At the LAK level, Li2ZnGe (P6_3/mmc) (at the r2SCAN equilibrium geometry) shows an areal ballistic conductance for transport normal to the (0001) plane of 0.0615 ×10¹⁵ S/m², an areal ballistic conductance for transport normal to the (10-10) plane of 0.169 ×10¹⁵ S/m², an areal ballistic conductance for transport normal to the (11-20) plane of 0.169 ×10¹⁵ S/m² and an areal ballistic conductance for transport normal to the (10-11) plane of 0.158 ×10¹⁵ S/m². At the r2SCAN+SOC level, ZrGeTe (P4/nmm) (r2SCAN structure) shows an areal ballistic conductance for transport normal to the (001) plane of 0.0724 ×10¹⁵ S/m², an areal ballistic conductance for transport normal to the (100) plane of 0.294 ×10¹⁵ S/m², an areal ballistic conductance for transport normal to the (110) plane of 0.275 ×10¹⁵ S/m², an areal ballistic conductance for transport normal to the (101) plane of 0.279 ×10¹⁵ S/m² and an areal ballistic conductance for transport normal to the (111) plane of 0.267 ×10¹⁵ S/m². According to PBEsol, B2 AuZn (Pm-3m) (remark: not checked against measurements; the lattice has imaginary phonons at 295 K in one or more functionals) has an areal ballistic conductance for transport normal to the (001) plane of 0.928 ×10¹⁵ S/m², an areal ballistic conductance for transport normal to the (110) plane of 0.906 ×10¹⁵ S/m², an areal ballistic conductance for transport normal to the (111) plane of 0.941 ×10¹⁵ S/m² and a mean ballistic G/A, averaged over all planes of 0.920 ×10¹⁵ S/m². According to LAK, Sr3In11 (Immm) (r2SCAN structure, axes a < b < c) has an areal ballistic conductance for transport normal to the (001) plane of 0.370 ×10¹⁵ S/m², an areal ballistic conductance for transport normal to the (100) plane of 0.395 ×10¹⁵ S/m², an areal ballistic conductance for transport normal to the (010) plane of 0.309 ×10¹⁵ S/m², an areal ballistic conductance for transport normal to the (110) plane of 0.387 ×10¹⁵ S/m², an areal ballistic conductance for transport normal to the (101) plane of 0.391 ×10¹⁵ S/m² and an areal ballistic conductance for transport normal to the (011) plane of 0.349 ×10¹⁵ S/m². At the LAK level, CsCl-type LiAg (at the r2SCAN equilibrium geometry) shows an areal ballistic conductance for transport normal to the (001) plane of 0.787 ×10¹⁵ S/m², an areal ballistic conductance for transport normal to the (110) plane of 0.759 ×10¹⁵ S/m² and an areal ballistic conductance for transport normal to the (111) plane of 0.821 ×10¹⁵ S/m². According to HSE06, Zr5Ir3 (P63/mcm) (r2SCAN structure) has an areal ballistic conductance for transport normal to the (0001) plane of 0.506 ×10¹⁵ S/m², an areal ballistic conductance for transport normal to the (10-10) plane of 0.294 ×10¹⁵ S/m², an areal ballistic conductance for transport normal to the (11-20) plane of 0.294 ×10¹⁵ S/m² and an areal ballistic conductance for transport normal to the (10-11) plane of 0.460 ×10¹⁵ S/m². According to PBEsol, CaPtSn (Pnma) (r2SCAN-relaxed structure, b < a < c) has an areal ballistic conductance for transport normal to the (001) plane of 0.391 ×10¹⁵ S/m², an areal ballistic conductance for transport normal to the (100) plane of 0.282 ×10¹⁵ S/m², an areal ballistic conductance for transport normal to the (010) plane of 0.413 ×10¹⁵ S/m², an areal ballistic conductance for transport normal to the (110) plane of 0.380 ×10¹⁵ S/m², an areal ballistic conductance for transport normal to the (101) plane of 0.361 ×10¹⁵ S/m² and an areal ballistic conductance for transport normal to the (011) plane of 0.427 ×10¹⁵ S/m². According to PBEsol, pyrite-type silicon diphosphide (Pa-3) (at the r2SCAN equilibrium geometry) has an areal ballistic conductance for transport normal to the (001) plane of 0.243 ×10¹⁵ S/m², an areal ballistic conductance for transport normal to the (110) plane of 0.257 ×10¹⁵ S/m² and an areal ballistic conductance for transport normal to the (111) plane of 0.261 ×10¹⁵ S/m². At the r²SCAN level, IrGa2 (Cmcm) (at the r2SCAN equilibrium geometry, lattice constants ordered a < c < b) shows an areal ballistic conductance for transport normal to the (001) plane of 0.196 ×10¹⁵ S/m², an areal ballistic conductance for transport normal to the (100) plane of 0.583 ×10¹⁵ S/m², an areal ballistic conductance for transport normal to the (010) plane of 0.184 ×10¹⁵ S/m², an areal ballistic conductance for transport normal to the (110) plane of 0.561 ×10¹⁵ S/m², an areal ballistic conductance for transport normal to the (101) plane of 0.553 ×10¹⁵ S/m² and an areal ballistic conductance for transport normal to the (011) plane of 0.185 ×10¹⁵ S/m². At the r2SCAN+SOC level, YCoGa5 (P4/mmm) (at the r2SCAN equilibrium geometry) shows an areal ballistic conductance for transport normal to the (001) plane of 0.320 ×10¹⁵ S/m², an areal ballistic conductance for transport normal to the (100) plane of 0.476 ×10¹⁵ S/m², an areal ballistic conductance for transport normal to the (110) plane of 0.512 ×10¹⁵ S/m², an areal ballistic conductance for transport normal to the (101) plane of 0.455 ×10¹⁵ S/m² and an areal ballistic conductance for transport normal to the (111) plane of 0.488 ×10¹⁵ S/m². At the r2SCAN+SOC level, rock-salt YAs (Fm-3m) (r2SCAN structure) shows an areal ballistic conductance for transport normal to the (001) plane of 0.0715 ×10¹⁵ S/m², an areal ballistic conductance for transport normal to the (110) plane of 0.0716 ×10¹⁵ S/m² and an areal ballistic conductance for transport normal to the (111) plane of 0.0729 ×10¹⁵ S/m². According to TASK, LiPt7 (Fm-3m) (remark: not checked against measurements) has an areal ballistic conductance for transport normal to the (001) plane of 1.39 ×10¹⁵ S/m², an areal ballistic conductance for transport normal to the (110) plane of 1.39 ×10¹⁵ S/m², an areal ballistic conductance for transport normal to the (111) plane of 1.31 ×10¹⁵ S/m² and a mean ballistic G/A, averaged over all planes of 1.39 ×10¹⁵ S/m². According to HSE06, LaRh (Cmcm) (r2SCAN structure, axes a < c < b) has an areal ballistic conductance for transport normal to the (111) plane of 0.269 ×10¹⁵ S/m². At the PBEsol level, Ti3Rh5 (Pbam) (structure optimized with r2SCAN, axes chosen so that b > a > c) shows an areal ballistic conductance for transport normal to the (111) plane of 0.395 ×10¹⁵ S/m². According to r²SCAN, Hf2Pd (I4/mmm) (at the r2SCAN equilibrium geometry) has an areal ballistic conductance for transport normal to the (001) plane of 0.585 ×10¹⁵ S/m², an areal ballistic conductance for transport normal to the (100) plane of 0.628 ×10¹⁵ S/m², an areal ballistic conductance for transport normal to the (110) plane of 0.610 ×10¹⁵ S/m², an areal ballistic conductance for transport normal to the (101) plane of 0.625 ×10¹⁵ S/m² and an areal ballistic conductance for transport normal to the (111) plane of 0.614 ×10¹⁵ S/m². At the r²SCAN level, HfRhGe (Pnma) (r2SCAN-relaxed structure, b < a < c) shows an areal ballistic conductance for transport normal to the (111) plane of 0.456 ×10¹⁵ S/m². At the r²SCAN level, La3Ni4Si4 (Immm) (r2SCAN structure, axes a < b < c) shows an areal ballistic conductance for transport normal to the (001) plane of 0.339 ×10¹⁵ S/m², an areal ballistic conductance for transport normal to the (100) plane of 0.556 ×10¹⁵ S/m², an areal ballistic conductance for transport normal to the (010) plane of 0.482 ×10¹⁵ S/m², an areal ballistic conductance for transport normal to the (110) plane of 0.512 ×10¹⁵ S/m², an areal ballistic conductance for transport normal to the (101) plane of 0.552 ×10¹⁵ S/m² and an areal ballistic conductance for transport normal to the (011) plane of 0.482 ×10¹⁵ S/m². At the r²SCAN level, Sc3P2 (Pnma) (r2SCAN-relaxed structure, b < a < c) shows an areal ballistic conductance for transport normal to the (001) plane of 0.153 ×10¹⁵ S/m², an areal ballistic conductance for transport normal to the (100) plane of 0.164 ×10¹⁵ S/m², an areal ballistic conductance for transport normal to the (010) plane of 0.357 ×10¹⁵ S/m², an areal ballistic conductance for transport normal to the (110) plane of 0.326 ×10¹⁵ S/m², an areal ballistic conductance for transport normal to the (101) plane of 0.171 ×10¹⁵ S/m² and an areal ballistic conductance for transport normal to the (011) plane of 0.348 ×10¹⁵ S/m². At the r2SCAN+SOC level, L12 PdCu3 (Pm-3m) (remark: not checked against measurements) shows an areal ballistic conductance for transport normal to the (001) plane of 0.864 ×10¹⁵ S/m², an areal ballistic conductance for transport normal to the (110) plane of 0.934 ×10¹⁵ S/m², an areal ballistic conductance for transport normal to the (111) plane of 0.910 ×10¹⁵ S/m² and a mean ballistic G/A, averaged over all planes of 0.904 ×10¹⁵ S/m². At the LAK level, KAu5 (P6/mmm) (at the r2SCAN equilibrium geometry) shows an areal ballistic conductance for transport normal to the (0001) plane of 0.524 ×10¹⁵ S/m², an areal ballistic conductance for transport normal to the (10-10) plane of 0.377 ×10¹⁵ S/m², an areal ballistic conductance for transport normal to the (11-20) plane of 0.384 ×10¹⁵ S/m² and an areal ballistic conductance for transport normal to the (10-11) plane of 0.495 ×10¹⁵ S/m². At the HSE06 level, TiRuSi (Pnma) (r2SCAN-relaxed structure, b < a < c) (remark: its Fermi surface is small, so slight doping could change this greatly) shows an areal ballistic conductance for transport normal to the (111) plane of 0.0374 ×10¹⁵ S/m². At the r²SCAN level, Ba3Pt4Al4 (Cmcm) (r2SCAN-relaxed structure, b < a < c) shows an areal ballistic conductance for transport normal to the (111) plane of 0.261 ×10¹⁵ S/m². At the r²SCAN level, 1T-rhodium ditelluride (P-3m1) (at the r2SCAN equilibrium geometry) (remark: without dispersion, so weakly bound layers or chains may lie too far apart) shows an areal ballistic conductance for transport normal to the (0001) plane of 0.440 ×10¹⁵ S/m², an areal ballistic conductance for transport normal to the (10-10) plane of 0.608 ×10¹⁵ S/m², an areal ballistic conductance for transport normal to the (11-20) plane of 0.606 ×10¹⁵ S/m² and an areal ballistic conductance for transport normal to the (10-11) plane of 0.564 ×10¹⁵ S/m². According to r²SCAN, koutekite (Cu5As2) (structure optimized with r2SCAN, axes chosen so that b > a > c) has an areal ballistic conductance for transport normal to the (001) plane of 0.528 ×10¹⁵ S/m², an areal ballistic conductance for transport normal to the (100) plane of 0.558 ×10¹⁵ S/m², an areal ballistic conductance for transport normal to the (010) plane of 0.545 ×10¹⁵ S/m², an areal ballistic conductance for transport normal to the (110) plane of 0.555 ×10¹⁵ S/m², an areal ballistic conductance for transport normal to the (101) plane of 0.546 ×10¹⁵ S/m² and an areal ballistic conductance for transport normal to the (011) plane of 0.523 ×10¹⁵ S/m². At the HSE06 level, covellite copper monosulfide (P6_3/mmc) (at the r2SCAN equilibrium geometry) shows an areal ballistic conductance for transport normal to the (0001) plane of 0.145 ×10¹⁵ S/m², an areal ballistic conductance for transport normal to the (10-10) plane of 0.417 ×10¹⁵ S/m², an areal ballistic conductance for transport normal to the (11-20) plane of 0.423 ×10¹⁵ S/m² and an areal ballistic conductance for transport normal to the (10-11) plane of 0.410 ×10¹⁵ S/m². At the r2SCAN+SOC level, Ni2ZrAl (Fm-3m) (remark: not checked against measurements; the lattice has imaginary phonons at 295 K in one or more functionals) shows an areal ballistic conductance for transport normal to the (001) plane of 0.689 ×10¹⁵ S/m², an areal ballistic conductance for transport normal to the (110) plane of 0.771 ×10¹⁵ S/m², an areal ballistic conductance for transport normal to the (111) plane of 0.834 ×10¹⁵ S/m² and a mean ballistic G/A, averaged over all planes of 0.776 ×10¹⁵ S/m². According to HSE06, ZrIr (Cmcm) (at the r2SCAN equilibrium geometry, lattice constants ordered a < c < b) has an areal ballistic conductance for transport normal to the (111) plane of 0.522 ×10¹⁵ S/m². At the r²SCAN level, Ca7Tl3N2 (Cmmm) (r2SCAN structure, axes c < a < b) shows an areal ballistic conductance for transport normal to the (111) plane of 0.398 ×10¹⁵ S/m². At the r2SCAN+SOC level, Pd5TlP (P4/mmm) (at the r2SCAN equilibrium geometry) shows an areal ballistic conductance for transport normal to the (001) plane of 0.283 ×10¹⁵ S/m², an areal ballistic conductance for transport normal to the (100) plane of 0.192 ×10¹⁵ S/m², an areal ballistic conductance for transport normal to the (110) plane of 0.207 ×10¹⁵ S/m², an areal ballistic conductance for transport normal to the (101) plane of 0.220 ×10¹⁵ S/m² and an areal ballistic conductance for transport normal to the (111) plane of 0.218 ×10¹⁵ S/m². At the PBEsol level, HfSn (P2_13) (at the r2SCAN equilibrium geometry) (remark: the lattice has imaginary phonons at 295 K in one or more functionals) shows an areal ballistic conductance for transport normal to the (001) plane of 0.479 ×10¹⁵ S/m², an areal ballistic conductance for transport normal to the (110) plane of 0.475 ×10¹⁵ S/m² and an areal ballistic conductance for transport normal to the (111) plane of 0.482 ×10¹⁵ S/m². At the r²SCAN level, CaIr2Ge2 (I4/mmm) (at the r2SCAN equilibrium geometry) shows an areal ballistic conductance for transport normal to the (001) plane of 0.474 ×10¹⁵ S/m², an areal ballistic conductance for transport normal to the (100) plane of 0.357 ×10¹⁵ S/m², an areal ballistic conductance for transport normal to the (110) plane of 0.342 ×10¹⁵ S/m², an areal ballistic conductance for transport normal to the (101) plane of 0.376 ×10¹⁵ S/m² and an areal ballistic conductance for transport normal to the (111) plane of 0.353 ×10¹⁵ S/m². According to r²SCAN, NbPdSi (Pnma) (r2SCAN-relaxed structure, b < a < c) has an areal ballistic conductance for transport normal to the (001) plane of 0.415 ×10¹⁵ S/m², an areal ballistic conductance for transport normal to the (100) plane of 0.405 ×10¹⁵ S/m², an areal ballistic conductance for transport normal to the (010) plane of 0.390 ×10¹⁵ S/m², an areal ballistic conductance for transport normal to the (110) plane of 0.386 ×10¹⁵ S/m², an areal ballistic conductance for transport normal to the (101) plane of 0.417 ×10¹⁵ S/m² and an areal ballistic conductance for transport normal to the (011) plane of 0.385 ×10¹⁵ S/m².